RPBE + Boltzmann transport with electron-phonon scattering predicts that Pd₂Be in I4/mmm (remark: the same calculation in r2SCAN missed its lab check) has an electron-phonon resistivity at 295 K along [100] of 3.28 micro-ohm cm, a phonon-limited electrical resistivity along c at 295 K of 5.37 micro-ohm cm, an electron-phonon resistivity ρe-ph at 295 K (inverse of the orientationally averaged conductivity) of 3.77 micro-ohm cm and a carrier mean free path of the electrons at 295 K, as the ρλ product over the electron-phonon resistivity of 24.6 nm.

LAK on r2SCAN geometries gives an O atom (bonded to 3 Ga; to 4 Ga without the defect; 3.29 Å from the defect) at an O vacancy (charge +2; the missing O was bonded to 1 Ga and 2 Zn; nearest metals Ga at 1.8 Å, Zn at 2.1 Å, Zn at 2.2 Å, Ga at 3.2 Å and Zn at 3.5 Å) in Ga-Zn-O in the amorphous phase (Ga:Zn at. ratio 1:1) (remark: such values missed their lab check; a learned potential made the glass) a ¹⁷O quadrupolar coupling constant C_Q of 4.33 MHz.

PBEsol on r2SCAN geometries predicts that Cu migration by the vacancy mechanism in W2C in P-31m (on W's site, paired with a vacancy of W) (remark: the same calculation in r2SCAN missed its lab check) has an Ea for diffusion at constant cv of 2.66 eV.

ωB97M-V//ωB97X-D3(BJ) gives the gas-phase dissociative electron attachment e⁻ + CoOBr2 → CoBr2 + O⁻ (remark: not checked against measurements; unsure, as CCSD(T) disagrees) a thermochemical threshold at 0 K of -0.10 eV.

r2SCAN+rVV10 predicts that the reaction Hf(NMe2)4 → C8H23HfN4* + H* (by C-H scission; Hf(NMe2)4 = tetrakis(dimethylamido)hafnium) at a full inhibitor layer of butyl(dimethylamino)dimethylsilane (bound by SiMe2(nBu)(NMe2) → SiC8H20N* + ½ H2; 1.3 per nm²) on bare Cu(111) (1.48 nm² cell) has a net Bader charge of the reacting Cu atom at the TS of 0.08 e, a net Bader charge of the reacting C atom at the TS of 0.54 e and a net Bader charge of the reacting H atom at the TS of -0.26 e.

scalar-relativistic MP2 predicts that an isolated neutral Cu–Hf atom pair (lowest electronic state found, relative to the separate atoms) (remark: not checked against measurements) has an interaction energy ΔE_int at 0.35 Å of 7440.3 eV, an interaction energy ΔE_int at 0.8 Å of 400.7 eV and an interaction energy ΔE_int at 0.9 Å of 233.0 eV.

ωB97M(2)//PBE0-D3(BJ) gives the gas-phase reaction Co(iPr-fmd)3 → Co(iPr-fmd)2 + iPr-fmd (iPr-fmd: N,N'-diisopropylformamidinato) (remark: not checked against measurements; the functionals disagree widely; far from the other functionals) a BDE_298 of 248.2 kJ mol⁻¹.

transition-state theory on optB88-vdW//r2SCAN+rVV10 gives the reaction Ru(tmm)(CO)3 → Ru(tmm)(CO)2* + CO (Ru(tmm)(CO)3 = tricarbonyl(trimethylenemethane)ruthenium) at a full inhibitor layer of acetic acid (bound by AcOH + OH* → C2H3O2* + H2O; 4.1 per nm²) on amorphous MoO₃ surface bearing 4.1 OH groups per square nanometer, a model of the native oxide on Mo metal (1.46 nm² cell, gas at 10 Pa) (remark: not checked against measurements; a structure isn't fully relaxed; one patch of a glass that a learned potential made; the reference layer relaxed to a lower form; with estimated vibrations) a kB T² d ln k_des/dT for the gaseous product at 250 °C of 0.21 eV and a base-10 logarithm of the product desorption rate constant in s⁻¹ at 250 °C of 11.9.

DFT-r2SCAN gives an In atom (bonded to 5 O at 2.09 to 2.20 Å) in amorphous In-Ga-Zn-O (In:Ga:Zn = 4:1:1) (defect-free, quenched sample 4) (remark: such values missed their lab check, which had only other elements; a learned potential made the glass) a ¹¹⁵In C_Q of 310 MHz and an electric field gradient asymmetry parameter of 0.40.

r2SCAN+rVV10 gives rutile TiO2 with 1 Ge for Ti in 8 formula units ((101) film clamped to the lattice of IrO2, space group P-1, the ideal rutile cell's axes) (remark: not checked against measurements) a cell parameter a of 4.618 Å, a unit-cell edge length b of 4.474 Å, a cell parameter along the c axis of 2.951 Å, a V_cell/Z of 30.48 Å^3 and a max(abs(α − 90°), abs(β − 90°), abs(γ − 90°)) of 0.2 degrees.

transition-state theory on ωB97M(2)//PBE0-D3(BJ) predicts that the gas-phase reaction GaCl2(OiPr) → GaHCl2 + Me2CO (remark: not checked against measurements) has a log10[k∞(200 °C)/s⁻¹] of -1.0, a log10[k∞(300 °C)/s⁻¹] of 1.5 and a log10[k∞(400 °C)/s⁻¹] of 3.2.

DFT-r2SCAN predicts that substitutional W on the Mo site at the maximum of the generalized stacking fault energy (GSFE) curve for 1/2[11-1] slip on the (112) plane in Mo in Im-3m has a Bader charge on W at the site closest to the fault plane of -0.17 e, a nearest-neighbour distance of W at the site closest to the fault plane of 2.705 Å, a net atomic charge of W from Bader analysis, far from the fault of -0.18 e, a distance between W and its closest neighboring atom, far from the fault of 2.73 Å and a defect relaxation volume away from the fault, in the bulk-like region of 0.3 Å^3.

PBEsol on rescaled r2SCAN geometries predicts that a free-standing [111] nanowire (d = 1.97 nm) of Nb in Im-3m (48 atoms per repeat, 300 K, current along the wire) (remark: not checked against measurements; the k-mesh may miscount a channel) has a ballistic conductance Gb of 32.7 G₀, a ballistic conductance per unit cross-sectional area of 0.848 ×10¹⁵ S/m², a ratio of ballistic conductance per cross-sectional area to that of the bulk of 0.442 and a bulk-normalized conductivity (CRTA, same τ as bulk) of 0.250.

HSE06//r2SCAN+rVV10 gives the reaction HCl(g) → HCl(surface, split or whole) on hydroxylated rutile SnO2(110), with 4.7 terminal OH and 4.7 bridging OH per nm², after adsorbing 1.6 HCl per nm² (1.29 nm² cell) (remark: not checked against measurements; sensitive to the slab's thickness) a coverage-averaged reaction energy, 0 → this coverage of -1.00 eV and a coverage-averaged reaction energy, 0.8 nm⁻² → this coverage of -1.09 eV.

a collision-limit estimate on PBE0-D3(BJ) predicts that the gas-phase reaction SnMe4 → SnMe3 + Me (remark: not checked against measurements) has a maximum possible log10 k∞ at 200 °C, k∞ in s⁻¹ of -12.7, a maximum possible log10 k∞ at 300 °C, k∞ in s⁻¹ of -7.2 and a maximum possible log10 k∞ at 400 °C, k∞ in s⁻¹ of -3.3.

HSE06 on r2SCAN+rVV10 geometries gives polar Pca2₁ ZrO₂ containing Gd on 12.5% of cation sites together with compensating O-site vacancies on 3.12% of O sites ((001) film at 0% biaxial strain, one quasi-random Zr28Gd4O62 cell) (remark: not checked against measurements; a more distorted form of the stress-free polar phase is lower; 4f levels left out) a calculated electronic band gap (counting any defect levels) of 5.0 eV.

DFT-r2SCAN gives a vacancy of In next to interstitial H in zinc-blende InP in F-43m (charge -2) a q_Bader(P) for one atom 2.1 Å from the defect center of -0.09 e, an avg. Bader charge (3 P sites, 2.5 Å from defect center) of -0.69 e, an avg. Bader charge (3 In sites, 3.7 Å from defect center) of 0.82 e, an avg. Bader charge (6 In sites, 4.1 Å from defect center) of 0.79 e and an avg. Bader charge (3 In sites, 4.6 Å from defect center) of 0.80 e.

ωB97X-D3(BJ) gives gaseous InMeF2⁻ (doublet, anion of: difluoro(methyl)indium) an In–C separation of 2.212 Å, a centre-to-ligand In–F distance of 2.049 Å, a ∠C–In–F of 106 degrees and an angle between two In–F bonds of 103 degrees.

PBEsol + Landauer transport predicts that the L12 Al3Sc(111) / C11b MoSi2(110) junction (listed from the bottom up, matched at 4:7 surface cells, strained by up to 1.8%, each crystal's close-packed rows turned from the last one's by 10°) (remark: the same calculation in r2SCAN missed its lab check on sharp joins of pure metals; an idealized interface; sensitive to the cell, as the crystal has few channels) has a RA of 8.65 fΩ m², an avg. electron reflectance as seen from the bottom Al₃Sc side of 86.5 %, a mean electron reflection probability, upper MoSi₂ side of 40.3 % and a Landauer conductance per unit area of 0.07330 ×10¹⁵ S/m².

LAK on r2SCAN geometries gives an H on metal at interstitial H (charge -1) in amorphous In-Ga-Zn-O (In:Ga:Zn = 1:1:4) (remark: such values missed their lab check, which had only other elements; a learned potential made the glass; some sites include a lasting rearrangement of the glass; most sites probably have a lower form) an absolute ²H quadrupole coupling constant C_Q, averaged over 16 sites of 0.062 MHz, a smallest absolute ²H quadrupole coupling constant C_Q among 16 sites of 0.034 MHz, a maximum magnitude of the ²H quadrupolar coupling constant C_Q over 16 sites of 0.087 MHz, a site-to-site variation in the absolute ²H quadrupole coupling constant C_Q (1σ, 16 sites) of 0.016 MHz, a size of the quadrupole coupling C_Q of ²H (mean over the 3 sites where it's bonded to 1 In and 1 Zn) of 0.058 MHz and a size of the quadrupole coupling C_Q of ²H (mean over the 6 sites where it's bonded to 2 Zn) of 0.054 MHz.

B3LYP-D4/C-PCM predicts that the transition state in the aqueous cleavage of the Y-O bond of Y(OH)2(H2O)-OY(OH)2(H2O) (a cluster model of Y2O3) by OH⁻ (3 further explicit waters, etchant at 1 mol/L, hydrolysis; at this point: Y-O breaks) has a r(Y–O_leaving) of 3.472 Å and an imaginary frequency magnitude of 91 cm⁻¹.

RPBE-D3//r2SCAN+rVV10 gives SiCl₄/a-HfO₂ (6.7 F nm⁻²) (coverage 0.84 per nm², reacted: split into SiCl3 (on O) and Cl (on Hf), 1 Si-Cl bond opened) (remark: not checked against measurements; one small patch, and a learned potential made the glass; the surface is metastable, as it has a lower form; other products may be lower) a reactive adsorption energy E_ads vs. gas-phase adsorbate (more negative = stronger binding) of -0.82 eV.

r2SCAN on r2SCAN+rVV10 geometries gives a Si atom (bonded to 3 H, and to 2 Ni and Si of the surface) of intact adsorbed SiH3 on clean NiSi(010) surface (indexed in Pnma with b as the shortest axis) (coverage 0.89 per nm²) (remark: the thin slab distorts; the surface is metastable, as it has a lower form; at best metastable, as a reacted form is lower) a ground-state QTAIM charge of Si of 1.62 e, a Bader charge on Si in the core-hole state, including the charge of the hole of 0.37 e and a ΔN_Bader of the adsorbate (core-hole state minus ground state, overestimates charge transfer) of 1.21.

optB88-vdW on rev-vdW-DF2 geometries predicts that an ordered monolayer of the phosphonic acid C4H11O3P (R-PO(OH)2 → RPO3H* + ½ H2, R = butyl) on bare (0001)-oriented cobalt surface (3.81 molecules per nm², 1 per cell) (remark: not checked against measurements; noisy by about 0.05 eV) has a φ (uncoated substrate) of 5.23 eV.

RPBE gives a C dangling bond (backed by three C) near the interface of SiO2 on diamond(111) (0.8 Å into the diamond from interface 2, total charge 0, reaction: C• + H2 → C-H + H) (remark: one path at one site in one model; not checked against measurements) a forward energy barrier of 0.01 eV, an activation energy for the reverse reaction, Ea,r of 0.17 eV and an energy of reaction (final minus initial state) of -0.16 eV.

PBE0-D3(BJ)//ωB97X-D3(BJ) predicts that the gas-phase dissociative ionization e⁻ + Ga(allyl)Me → Ga(allyl)⁺ + CH3 + 2 e⁻ (remark: not checked against measurements) has a thermochemical threshold at 0 K of 8.41 eV.

r2SCAN+rVV10 gives CF₃COOH adsorbed at the bare (111) facet of Cu₂O (coverage 0.81 per nm², intact) (remark: not checked against measurements; at best metastable, as a reacted form is lower in r2SCAN+rVV10) an energy of adsorption, negative when adsorption is favorable of -0.91 eV.

ωB97M-V/SMD//B3LYP-D4 predicts that the second intermediate in the aqueous cleavage of the Si-O bond of Si(OSiH3)(OH)2-OSiH3 (a cluster model of SiO2) by water (helped by H2SO4) (3 further explicit waters, etchant at 1 mol/L, its parts already together, associative path; at this point: adduct) has a Wiberg bond order (WBO) of the silicon–oxygen bond to the leaving group of 0.38, a net atomic charge of the silicon centre from intrinsic atomic orbitals of 1.88 e and a q_IAO(leaving O) of -0.84 e.

DFT-PBEsol gives the fcc Ir(111) / Si-terminated fluorite NiSi2(111) junction (listed from the bottom up, matched at 13:7 surface cells, strained by up to 1.4%, each crystal's close-packed rows turned from the last one's by 5°) (remark: the same calculation in r2SCAN missed its lab check; an idealized interface) a work of adhesion between lower Ir and upper NiSi₂ of 3.81 J/m^2.

rev-vdW-DF2 gives TiI₄ adsorbed at the bare (110) facet of NiAl (coverage 1.08 per nm², intact) (remark: the same calculation in r2SCAN+rVV10 missed its lab check; at best metastable, as a reacted form is lower in r2SCAN+rVV10) an energy of adsorption, negative when adsorption is favorable of -2.03 eV.

optB86b-vdW on r2SCAN geometries predicts that substitutional Ni on the Si site in TaSi₂ in P6₂22 (rich limits set by the pure elements or spontaneous vacancies, ignoring other compounds) (remark: not checked against measurements) has an E_sol(Ni), Ta-rich, μ_Ni = E_bulk(Ni) of -0.31 eV and an E_sol(Ni), Si-rich, μ_Ni = E_bulk(Ni) of 0.37 eV.

r2SCAN+rVV10 predicts that the reaction MoCl4* + H2 → MoHCl3* + HCl on Si(100)-(2×1), with one H on each dimer atom, carrying the product of Si-H* + MoCl5 → Si-MoCl4* + HCl (1.18 nm² cell) (remark: not checked against measurements) has an ETS − EIS, with the adsorbed state as initial state (IS) of 0.82 eV, an ETS relative to the separated reactants of 0.79 eV, a ΔEr for forming the adsorbed products from the non-interacting reactants of 0.73 eV, a reaction energy between isolated reactants and isolated products of 0.95 eV and an E_des of the gaseous product of 0.22 eV.